First-principles data

LAK on r²SCAN geometries predicts that an In atom (bonded to 5 O and 1 H; to 5 O without the defect; 2.07 Å from the defect) at interstitial H (charge -1; as H on metal; nearest metals In at 2.0 Å, In at 2.1 Å, In at 2.1 Å, In at 2.4 Å and In at 4.0 Å) in amorphous In-Ga mixed oxide with a molar In-to-Ga ratio of 3:1 (remark: such values missed their lab check, which had only other elements; a learned potential made the glass; usually not the lowest form at this charge) has a C_Q (e²qQ/h) of ¹¹⁵In of -248 MHz.